Relaxed structures from a DFT study of atomic O adsorbed on Al/Co-terminated CoAl(110) precovered with 6.6 O per nm²

They can include metastable forms and reference structures, such as a clean host or a free molecule. Learned potentials proposed many of the starting structures, and made any amorphous part.

A slab (Al32Co32O7), relaxed in rev-vdW-DF2 with the first 32 atoms held:
71
Lattice="9.8332 0 0 -3.2777 9.2708 0 0 0 20" pbc="T T F"
Al 0 0 6
Co 2.458 0 6
Al 4.917 0 6
Co 7.375 0 6
Co -0.819 2.318 6
Al 1.639 2.318 6
Co 4.097 2.318 6
Al 6.555 2.318 6
Al -1.639 4.635 6
Co 0.819 4.635 6
Al 3.278 4.635 6
Co 5.736 4.635 6
Co -2.458 6.953 6
Al 0 6.953 6
Co 2.458 6.953 6
Al 4.917 6.953 6
Co 0.819 1.159 8.007
Al 3.278 1.159 8.007
Co 5.736 1.159 8.007
Al 8.194 1.159 8.007
Al 0 3.477 8.007
Co 2.458 3.477 8.007
Al 4.917 3.477 8.007
Co 7.375 3.477 8.007
Co -0.819 5.794 8.007
Al 1.639 5.794 8.007
Co 4.097 5.794 8.007
Al 6.555 5.794 8.007
Al -1.639 8.112 8.007
Co 0.819 8.112 8.007
Al 3.278 8.112 8.007
Co 5.736 8.112 8.007
Al 4.902 6.963 9.919
Al 4.893 0.017 10.009
Co 7.366 0.002 10.009
Al 1.647 2.312 10
Al 6.552 2.341 9.971
Co 9.017 2.299 10.006
Al -1.64 4.636 10.024
Co 0.838 4.638 10.006
Al 3.292 4.641 10.009
Al -0.023 6.948 9.971
Co 2.454 6.961 10.009
Al 6.555 9.255 10.009
Co 4.104 2.326 10.051
Co 5.742 4.644 10.057
Co 7.369 6.945 10.057
Co -0.825 9.261 10.051
Co 5.786 1.197 11.849
Co 0.8 8.053 11.849
Co 0.785 1.169 11.913
Co 7.476 3.36 11.889
Co 2.437 3.505 11.913
Co -0.675 5.738 11.889
Co 4.208 5.909 11.87
Co 5.664 7.969 11.87
Al 8.281 1.093 12.148
Al 0.033 3.453 12.059
Al 1.73 5.735 12.148
Al 3.333 1.12 12.301
Al 4.945 3.557 12.325
Al -1.706 8.058 12.325
Al 3.205 8.163 12.27
Al 6.88 5.565 12.997
O 5.454 6.573 13.089
O 1.986 0.307 13.177
O 6.952 0.386 13.15
O 3.649 2.661 13.178
O 1.954 7.223 13.151
O 6.373 3.929 13.372
O -1.58 6.588 13.372

A slab (Al32Co32O7), relaxed in rev-vdW-DF2 with the first 32 atoms held:
71
Lattice="9.8332 0 0 -3.2777 9.2708 0 0 0 20" pbc="T T F"
Al 0 0 6
Co 2.458 0 6
Al 4.917 0 6
Co 7.375 0 6
Co -0.819 2.318 6
Al 1.639 2.318 6
Co 4.097 2.318 6
Al 6.555 2.318 6
Al -1.639 4.635 6
Co 0.819 4.635 6
Al 3.278 4.635 6
Co 5.736 4.635 6
Co -2.458 6.953 6
Al 0 6.953 6
Co 2.458 6.953 6
Al 4.917 6.953 6
Co 0.819 1.159 8.007
Al 3.278 1.159 8.007
Co 5.736 1.159 8.007
Al 8.194 1.159 8.007
Al 0 3.477 8.007
Co 2.458 3.477 8.007
Al 4.917 3.477 8.007
Co 7.375 3.477 8.007
Co -0.819 5.794 8.007
Al 1.639 5.794 8.007
Co 4.097 5.794 8.007
Al 6.555 5.794 8.007
Al -1.639 8.112 8.007
Co 0.819 8.112 8.007
Al 3.278 8.112 8.007
Co 5.736 8.112 8.007
Co 2.463 0.009 10.047
Co 7.376 -0.001 10.032
Al 1.657 2.312 9.97
Co 4.112 2.308 10.04
Al 6.575 2.307 9.982
Co 9.008 2.319 10.018
Al -1.633 4.638 9.984
Co 0.806 4.645 10.003
Al 3.29 4.622 9.971
Co 5.73 4.628 10.047
Al -0.001 6.948 9.984
Al 4.929 6.933 10.001
Co 2.456 6.959 10.018
Co 7.37 6.957 10.045
Al -3.255 9.267 10.001
Al 1.656 9.257 9.982
Co 5.689 1.193 11.841
Co 2.355 3.55 11.823
Co 7.327 3.513 11.843
Co 0.77 8.145 11.844
Co 0.787 1.248 11.868
Co -0.805 5.785 11.882
Co 4.002 5.796 11.868
Co 5.673 8.157 11.859
Al -0.045 3.563 12.181
Al 1.543 5.808 12.179
Al 8.129 1.242 12.296
Al 6.464 5.876 12.33
Al 3.179 8.148 12.296
Al -1.745 8.172 12.329
Al 3.173 1.247 12.362
Al 4.8 3.548 12.362
O 4.597 1.965 13.182
O -0.369 2.089 13.167
O 6.217 4.304 13.16
O -1.965 6.606 13.174
O 2.824 6.606 13.166
O -0.345 8.93 13.16
O 4.527 8.968 13.156

A slab (Al32Co32O7), relaxed in rev-vdW-DF2 with the first 32 atoms held:
71
Lattice="9.8332 0 0 -3.2777 9.2708 0 0 0 20" pbc="T T F"
Al 0 0 6
Co 2.458 0 6
Al 4.917 0 6
Co 7.375 0 6
Co -0.819 2.318 6
Al 1.639 2.318 6
Co 4.097 2.318 6
Al 6.555 2.318 6
Al -1.639 4.635 6
Co 0.819 4.635 6
Al 3.278 4.635 6
Co 5.736 4.635 6
Co -2.458 6.953 6
Al 0 6.953 6
Co 2.458 6.953 6
Al 4.917 6.953 6
Co 0.819 1.159 8.007
Al 3.278 1.159 8.007
Co 5.736 1.159 8.007
Al 8.194 1.159 8.007
Al 0 3.477 8.007
Co 2.458 3.477 8.007
Al 4.917 3.477 8.007
Co 7.375 3.477 8.007
Co -0.819 5.794 8.007
Al 1.639 5.794 8.007
Co 4.097 5.794 8.007
Al 6.555 5.794 8.007
Al -1.639 8.112 8.007
Co 0.819 8.112 8.007
Al 3.278 8.112 8.007
Co 5.736 8.112 8.007
Al 0.007 0.006 9.987
Al 1.635 2.309 9.987
Co 4.095 2.321 10.023
Al 6.566 2.307 10.001
Al -1.626 4.629 10.001
Co 0.818 4.643 10.035
Al 3.284 4.627 9.991
Co 5.738 4.634 9.963
Al 4.926 6.949 9.991
Al 0.016 6.953 9.98
Co 7.372 6.954 10.023
Co -0.816 9.268 10.018
Al 1.644 9.255 9.98
Co 4.089 9.269 10.035
Co 9.002 2.326 10.062
Co 2.484 6.935 10.056
Co 0.837 1.146 11.89
Co 5.694 1.143 11.856
Co 2.405 3.49 11.859
Co 7.234 3.576 11.864
Co 4.208 5.716 11.871
Co -0.819 5.839 11.856
Co 0.768 8.148 11.867
Co 5.705 8.157 11.859
Al 3.186 1.136 12.179
Al 4.751 3.341 12.241
Al 1.676 5.822 12.242
Al 6.628 5.996 12.241
Al 3.264 8.068 12.242
Al -1.648 8.206 12.179
Al 8.104 1.261 12.339
Al -0.127 3.528 12.339
O 5.71 4.654 12.968
O 1.27 4.333 13.147
O 4.533 8.946 13.147
O 4.504 1.843 13.204
O -0.329 1.971 13.197
O -1.875 6.728 13.204
O 1.935 7.323 13.189

A slab (Al32Co32O7), relaxed in rev-vdW-DF2 with the first 32 atoms held:
71
Lattice="9.8332 0 0 -3.2777 9.2708 0 0 0 20" pbc="T T F"
Al 0 0 6
Co 2.458 0 6
Al 4.917 0 6
Co 7.375 0 6
Co -0.819 2.318 6
Al 1.639 2.318 6
Co 4.097 2.318 6
Al 6.555 2.318 6
Al -1.639 4.635 6
Co 0.819 4.635 6
Al 3.278 4.635 6
Co 5.736 4.635 6
Co -2.458 6.953 6
Al 0 6.953 6
Co 2.458 6.953 6
Al 4.917 6.953 6
Co 0.819 1.159 8.007
Al 3.278 1.159 8.007
Co 5.736 1.159 8.007
Al 8.194 1.159 8.007
Al 0 3.477 8.007
Co 2.458 3.477 8.007
Al 4.917 3.477 8.007
Co 7.375 3.477 8.007
Co -0.819 5.794 8.007
Al 1.639 5.794 8.007
Co 4.097 5.794 8.007
Al 6.555 5.794 8.007
Al -1.639 8.112 8.007
Co 0.819 8.112 8.007
Al 3.278 8.112 8.007
Co 5.736 8.112 8.007
Al 3.277 4.636 9.945
Co 2.463 0.011 10.047
Al 4.908 0.008 9.961
Co -0.814 2.307 10.006
Al 1.657 2.333 10.018
Al 6.56 2.324 10.017
Co 0.809 4.646 9.987
Al 8.182 4.627 9.986
Al 4.923 6.928 10.009
Co 7.366 6.949 10.044
Al -0.019 6.965 9.989
Co 2.47 6.969 10.004
Al -3.269 9.263 9.997
Co 4.084 9.258 10.007
Co 4.102 2.32 10.068
Co 5.738 4.627 10.071
Co 5.735 1.097 11.844
Co 0.841 8.14 11.839
Co 0.759 1.215 11.905
Co 7.493 3.424 11.911
Co 2.455 3.661 11.924
Co 4.037 5.675 11.911
Co -0.81 5.754 11.874
Co 5.716 8.095 11.872
Al 8.19 1.177 12.136
Al 0.041 3.49 12.062
Al 1.519 5.827 12.102
Al 3.306 8.034 12.247
Al -1.639 8.135 12.227
Al 3.23 1.247 12.308
Al 6.494 5.765 12.432
Al 5.137 3.276 12.962
O 3.739 4.307 13.138
O 1.955 7.245 13.136
O 4.539 8.988 13.146
O 1.946 0.352 13.187
O -1.937 6.636 13.158
O 4.66 1.631 13.34
O 6.541 4.221 13.379

A slab (Al32Co32O7), relaxed in rev-vdW-DF2 with the first 32 atoms held:
71
Lattice="9.8332 0 0 -3.2777 9.2708 0 0 0 20" pbc="T T F"
Al 0 0 6
Co 2.458 0 6
Al 4.917 0 6
Co 7.375 0 6
Co -0.819 2.318 6
Al 1.639 2.318 6
Co 4.097 2.318 6
Al 6.555 2.318 6
Al -1.639 4.635 6
Co 0.819 4.635 6
Al 3.278 4.635 6
Co 5.736 4.635 6
Co -2.458 6.953 6
Al 0 6.953 6
Co 2.458 6.953 6
Al 4.917 6.953 6
Co 0.819 1.159 8.007
Al 3.278 1.159 8.007
Co 5.736 1.159 8.007
Al 8.194 1.159 8.007
Al 0 3.477 8.007
Co 2.458 3.477 8.007
Al 4.917 3.477 8.007
Co 7.375 3.477 8.007
Co -0.819 5.794 8.007
Al 1.639 5.794 8.007
Co 4.097 5.794 8.007
Al 6.555 5.794 8.007
Al -1.639 8.112 8.007
Co 0.819 8.112 8.007
Al 3.278 8.112 8.007
Co 5.736 8.112 8.007
Al 4.924 6.943 9.95
Al 4.904 0.008 9.98
Co -0.811 2.316 10.016
Al 1.645 2.326 9.999
Co 4.101 2.324 10.044
Al 6.561 2.311 9.999
Al -1.629 4.622 10.007
Al 3.296 4.638 9.979
Co 0.821 4.651 10.027
Co -2.449 6.944 10.046
Al 0 6.964 9.974
Co 2.444 6.959 10.011
Co 4.077 9.267 9.995
Al 6.545 9.258 9.989
Co 2.451 0.003 10.054
Co 5.763 4.617 10.075
Co -0.807 5.841 11.841
Co 4.148 5.826 11.825
Co 0.841 8.097 11.849
Co 5.636 8.075 11.848
Co 5.776 1.087 11.866
Co 0.796 1.151 11.859
Co 7.41 3.433 11.871
Co 2.491 3.52 11.861
Al 8.179 1.083 12.14
Al -0.001 3.499 12.232
Al 1.666 5.793 12.248
Al 3.315 8.129 12.211
Al 3.265 1.173 12.251
Al -1.683 8.145 12.268
Al 4.901 3.488 12.4
Al 6.519 5.796 12.45
O 1.983 0.354 13.199
O 4.63 1.879 13.172
O 8.725 2.448 13.159
O 1.299 4.305 13.176
O -1.895 6.621 13.185
O 2.006 7.31 13.154
O 6.272 4.234 13.263
